Computed values

According to linear response in LDA, cubic Sr3Ni4Zn4 (I-43m) has a largest Stoner product of 0.57.
According to linear response in LDA, tetragonal TiPd3Pt4 (I4/mmm) has a largest Stoner product of 0.65.